formula & symmetry & functional & calculated bandgap energy [eV] \\
\hline
Ge5C3 & Cm & GFN1-xTB (tight binding) & 0.0 \\